Calculated properties

Within r2SCAN-D4//ωB97X-D3(BJ), the gas-phase dissociative electron attachment e⁻ + PH2Et → PH2⁻ + C2H5 (remark: not checked against measurements) is found to have a 0 K thermochemical threshold energy of 1.52 eV.
Within ωB97M-V//ωB97X-D3(BJ), the gas-phase ion-pair formation e⁻ + GaOI → GaO⁺ + I⁻ + e⁻ (remark: not checked against measurements; unsure, as CCSD(T) disagrees) is found to have a 0 K thermochemical threshold energy of 9.25 eV.
Within r2SCAN-D4/SMD//B3LYP-D4, the aqueous cleavage of the Si-O bond of Si(OSiH3)2(CH3)-OSiH3 (a cluster model of a low-k organosilicate) by F⁻ with NH4⁺ (3 further explicit waters, etchant at 1 mol/L, its parts already together, associative path) (remark: this method missed its lab check; the change with temperature is unreliable) is found to have a log10 of the reaction rate per bond in 1/s from the Eyring equation at 80 °C with the preassociated etchant complex at 1 M of 0.4.
Within LAK + Boltzmann transport with a constant mean free path, Ni$_2$VGa in Fm-3m, cubic (at the r2SCAN equilibrium geometry) (remark: the same calculation in r2SCAN missed its lab check; the lattice has imaginary phonons at 295 K in one or more functionals) is found to have an ordinary low-field Hall coefficient R$_H$ at 295 K (negative for electrons) of 2.57 ×10⁻¹⁰ m³/C.
Within RPBE ΔSCF on r2SCAN+rVV10 geometries, a C atom (bonded to 3 H and C; one of 2 alike) of intact adsorbed AlMe2(OiPr) on adsorbate-free Ru(0001) (adsorbed at an areal density of 0.99/nm²) (remark: not checked against measurements; at best metastable, as a reacted form is lower) is found to have a core-level C 1s binding-energy shift (relative to C bonded to 3 H and C in gaseous AlMe2(OiPr), after adding the adsorbate-free surface's work function) of -0.61 eV.
Within binary-encounter-Bethe (BEB) theory on Hartree-Fock orbitals with an ωB97M-V threshold, gaseous InMe2(nBu) (name: butyldimethylindium) (remark: not checked against measurements) is found to have an electron-impact total ionization cross section (TICS) at 70 eV of 21.0 Å², an electron-impact total ionization cross section (TICS) at 100 eV of 20.5 Å², an electron-impact total ionization cross section (TICS) at 200 eV of 16.3 Å², an electron-impact total ionization cross section (TICS) at 500 eV of 9.67 Å² and an electron-impact total ionization cross section (TICS) at 1000 eV of 5.90 Å².
the reaction cod* + O* → cyclo[CH2CH2CHCHCH2CHCHCH]* + OH* on Rh(211) (cod: 1,5-cyclooctadiene) was studied in harmonic transition-state theory on RPBE//rev-vdW-DF2, where its 200 °C forward rate constant per site at unit coverages, log10(k/s⁻¹) equals -3.8, its 300 °C forward rate constant per site at unit coverages, log10(k/s⁻¹) equals -0.9, its 400 °C forward rate constant per site at unit coverages, log10(k/s⁻¹) equals 1.2 and its log10 k$_b$ (s⁻¹ per site, unit coverages) at 300 °C equals -3.3.
Within r2SCAN-D4//ωB97X-D3(BJ), the gas-phase dissociation GaMe3(PMe3) → GaMe2(PMe3) + CH3 (remark: not checked against measurements) is found to have a BDE(0 K) of 2.95 eV.
P at an interstitial site (P$_{\mathrm{i}}$) in alpha-Si$_3$N$_4$ (at the chemical-potential limit giving the lowest formation energy, Δμ(P) = 0 eV (elemental reference)) was studied in r2SCAN with HSE06 band edges (remark: a lower state may be missing; not checked against measurements), where its defect formation enthalpy with the Fermi energy at midgap equals 5.35 eV.
Within r2SCAN+rVV10, the reaction O-H* + Ru(dmbd)(CO)3 → O-Ru(CO)3(dmbd·H)* (Ru(dmbd)(CO)3 = tricarbonyl(2,3-dimethylbutadiene)ruthenium) at a full inhibitor layer of acetic acid (bound by AcOH + OH* → C2H3O2* + H2O; 3.4 per nm²) on amorphous SiO$_2$ film surface with an areal OH density of 4.1/nm² (1.45 nm² supercell) (remark: one patch of a glass that a learned potential made; the slab has a lower form) is found to have a reacting H···C separation at the transition state of 1.45 angstrom, a reacting Ru···O separation at the transition state of 2.28 angstrom, a reacting O···H separation at the transition state of 1.24 angstrom and a reacting Ru···C separation at the transition state of 2.27 angstrom.
cod adsorbed on Ir(211) (cod: 1,5-cyclooctadiene) was studied in detailed balance with unit sticking on rev-vdW-DF2 (remark: this method missed its lab check on binding energies), where its lg(k$_{des}$/s⁻¹) at T = 200 °C equals -15.5, its lg(k$_{des}$/s⁻¹) at T = 300 °C equals -9.5 and its lg(k$_{des}$/s⁻¹) at T = 400 °C equals -5.4.
Within r2SCAN + defect scattering theory, P at a substitutional site (P$_{\mathrm{Ag}}$) in Ag in Fm-3m, cubic is found to have a Δρ$_0$/c in the dilute limit of 8.70 μΩ cm per at.%.